Calculated properties

RuCoNi₂Si₈ (P2/m, monoclinic), (001) in-plane biaxial strain of -1%
functional: r2SCAN
density of states within about 0.4 eV of the Fermi energy: 0.228 states/eV per atom
E_strained − E_unstrained: 2.834 meV per atom
average in-plane normal stress (+ tensile, − compressive): -3.284 GPa

MnFe₇B₄ (Cmm2, orthorhombic)
functional: PBEsol
density of states within about 0.4 eV of the Fermi energy: 0.933 states/eV per atom
spin polarization ratio near the Fermi energy: 1.97 %
maximum atom-resolved spin moment: 1.721 μB